Simulation summary

r2SCAN predicts that copper at the zinc position complexed with interstitial lithium in wurtzite zinc oxide (charge 0, Cs symmetry, local vibrational mode: the 2nd highest of 7) (remark: its lab check passed, but had no case like this) has an isotope shift Δω of the harmonic mode frequency for the ⁶Li defect relative to the ⁷Li defect of 36.1 cm^-1. r2SCAN gives an O atom (bonded to 2 In, 1 Ga and 1 Zn; 2.92 Å from the defect) at an O vacancy (charge +2; the missing O was bonded to 1 In, 1 Ga and 1 Zn; nearest metals In at 2.2 Å, Ga at 2.3 Å, Zn at 2.4 Å, Zn at 3.2 Å and Zn at 3.3 Å) in a-In–Ga–Zn–O with cation ratio In:Ga:Zn = 1:1:2 (remark: not checked against measurements; a learned potential made the glass; without the cell's charged background, about 0.2 eV higher per unit of positive charge; with the core hole its sign may differ) an initial-state O 1s core-level shift (CLS) from the mean O binding energy in the defect-free film of 0.63 eV and an O 1s binding energy shift without final-state effects, relative to the same atom in the absence of the defect of 0.37 eV.